Simulation summary

We ran PBE on the CoRh (110) surface (space group P4/mmm) (film 3.8 angstroms in thickness) (remark: doubtful) and found that its total magnetic moment per atom is 1.0 μB/atom.
When a slab cut parallel to the (0001) plane of VSi2 (thickness: approx. 10 Å) is calculated with PBEsol, the total magnetic moment per atom is 0.2 μB/atom.